Computed values

r2SCAN+U predicts that PtNiLiO₄ (space group Imma) has a ρ_calc of 7.29 g/cc.